First-principles data

At the r2SCAN level, D022 VAl3 (+6.75% shear strain between [100] and [001]) shows a minimum optical phonon frequency ω_min at the Γ point (imaginary modes negative) of 224.6 cm^-1. According to PBEsol, Co2AlSi (space group Fm-3m) (-0.8% biaxial strain in the (110) plane) has a minimum optical phonon frequency ω_min at the Γ point (imaginary modes negative) of 236.6 cm^-1. At the PET-OMat-S (machine-learned potential) level, MnIn2 (space group P4/mmm) shows a minimum optical phonon frequency ω_min at the Γ point (imaginary modes negative) of 78.26 cm^-1. At the PBEsol level, Fe5Ga (space group Cmmm) (-0.8% biaxial strain in the (001) plane) shows a minimum optical phonon frequency ω_min at the Γ point (imaginary modes negative) of 107.5 cm^-1. At the SevenNet-l3i5 (machine-learned potential) level, Sc4ZrCu (space group P4/mmm) shows a minimum optical phonon frequency ω_min at the Γ point (imaginary modes negative) of 65.34 cm^-1. At the r2SCAN level, MgInAlSe4 (space group I-4) shows a minimum optical phonon frequency ω_min at the Γ point (imaginary modes negative) of 71.25 cm^-1, an average high-frequency dielectric constant of 5.322, an isotropically averaged refractive index n(λ → ∞) of 2.307 and an extraordinary minus ordinary refractive index of 0.038. According to SevenNet-l3i5 (machine-learned potential), Ti4WRu3 (space group I4/mmm) has a minimum optical phonon frequency ω_min at the Γ point (imaginary modes negative) of 105.1 cm^-1. At the HSE06+D3 level, HfZrS2Se2 (space group Cm) (+2% uniaxial strain along [010]) shows a minimum optical phonon frequency ω_min at the Γ point (imaginary modes negative) of 61.59 cm^-1. At the SevenNet-0 (machine-learned potential) level, SrSnNb2O8 (space group C2/m) shows a minimum optical phonon frequency ω_min at the Γ point (imaginary modes negative) of 71.18 cm^-1. At the vdW-DF3-opt1 level, YInI4 (space group C2/m) shows a minimum optical phonon frequency ω_min at the Γ point (imaginary modes negative) of 30.21 cm^-1. At the PBEsol level, Mg2AuGaSe4 (space group I-42m) shows a minimum optical phonon frequency ω_min at the Γ point (imaginary modes negative) of 17.72 cm^-1. At the PBEsol level, Sr2NiCuSb2 (space group P-6m2) (-1.2% biaxial strain in the (0001) plane) shows a minimum optical phonon frequency ω_min at the Γ point (imaginary modes negative) of 63.54 cm^-1.